Pt2YB2C (I4/mmm, No. 139), +1% uniaxial strain along [001]; PET-OMat-S (machine-learned potential); volume: 13 Å³ per atom
PdV5 (C2/m, No. 12), -0.75% biaxial strain in the (001) plane; PET-OMAD-S (machine-learned potential); volume: 13 Å³ per atom
Ga2AlSn6N3 (C2/m, No. 12); r2SCAN; volume: 19 Å³ per atom
Mg2SrBaSi2 (P4mm, No. 99); PBEsol; volume: 26 Å³ per atom